Computed values

Formula & Symmetry & System & Functional & Remark & Axial ¹⁰⁷Ag hyperfine coupling b (A∥ = a + 2b) [MHz] \\
\hline
MgO & Fm-3m & Ag on Mg's site, charge +1, spin 1, about Oh symmetry, nucleus: Ag with 6 O at 2.15 Å, part of the defect and with the most spin & r2SCAN on HSE06 geometries & transition-metal guests' couplings missed their lab check; the orbital term is left out, and may be large & 0.00 \\